Computed values

CuTaO3 (C2/m) | r2SCAN+U | four-phonon scattering fraction for heat-carrying modes at 300 K from the Boltzmann transport equation with r2SCAN+U: 20.0 % | r2SCAN+U isotope effect P = κ_pure/κ_nat − 1 on the lattice thermal conductivity at 300 K: 0.17 %
Cu2Sr5O8 (#139) | r2SCAN+U | four-phonon scattering fraction for heat-carrying modes at 300 K from the Boltzmann transport equation with r2SCAN+U: 9.8 %
Pd3Zn2O8 (#12) | r2SCAN+U | four-phonon scattering fraction for heat-carrying modes at 300 K from the Boltzmann transport equation with r2SCAN+U: 9.8 %
Mo3Zn2O8 (#186) | r2SCAN+U | four-phonon scattering fraction for heat-carrying modes at 300 K from the Boltzmann transport equation with r2SCAN+U: 4.8 % | r2SCAN+U isotope effect P = κ_pure/κ_nat − 1 on the lattice thermal conductivity at 300 K: 2.27 %
NiZnGe2O6 (#146), temperature: 300 | r2SCAN+U | four-phonon scattering fraction for heat-carrying modes at 300 K from the Boltzmann transport equation with r2SCAN+U: 6.2 % | r2SCAN+U BTE phonon MFP at 50% thermal conductivity accumulation at 300 K: 75.6 nm
Mn3(SeO3)4 (P21/c), temperature: 300 | r2SCAN+U | four-phonon scattering fraction for heat-carrying modes at 300 K from the Boltzmann transport equation with r2SCAN+U: 12.0 % | r2SCAN+U BTE phonon MFP at 50% thermal conductivity accumulation at 300 K: 18.6 nm
SnZrO3 (#148) | r2SCAN+U+rVV10 | four-phonon scattering fraction for heat-carrying modes at 300 K from the Boltzmann transport equation with r2SCAN+U: 5.1 % | r2SCAN+U BTE phonon MFP at 50% thermal conductivity accumulation at 300 K: 117.2 nm | average lattice thermal conductivity of the isotopically pure crystal at 300 K (BTE, r2SCAN+U): 11.20 W/mK
V2TiO4 (#65), temperature: 300 | r2SCAN+U | four-phonon scattering fraction for heat-carrying modes at 300 K from the Boltzmann transport equation with r2SCAN+U: 13.1 % | r2SCAN+U BTE phonon MFP at 50% thermal conductivity accumulation at 300 K: 21.6 nm | r2SCAN+U isotope effect P = κ_pure/κ_nat − 1 on the lattice thermal conductivity at 300 K: 0.37 %